{"compound": "N on Si's site with added H near the interface of pseudomorphic Si0.75Ge0.25 on Si(001)", "system": "depth in Si0.75Ge0.25 = 7.9 Å, relative to interface 1", "method": "hybrid DFT (HSE06)", "remark": "one site in one model; one charge is only metastable; the passivant doesn't stay bonded at the defect; this method missed its lab check", "thermodynamic charge transition level ε(+1/0) referenced to the Si0.75Ge0.25 valence band maximum [eV]": -0.33, "thermodynamic charge transition level ε(0/-1) referenced to the Si0.75Ge0.25 valence band maximum [eV]": 1.22}
{"compound": "Si vacancy with added H near the interface of SiO2 on Si0.75Ge0.25(001) strained to Si", "system": "depth in Si0.75Ge0.25 = 3.5 Å, relative to interface 1", "method": "HISS", "remark": "one site in one model; a nearby site is lower; the defect moves or rebonds away from this site; the same calculation in HSE06 missed its lab check", "thermodynamic charge transition level ε(0/-1) referenced to the Si0.75Ge0.25 valence band maximum [eV]": 0.64}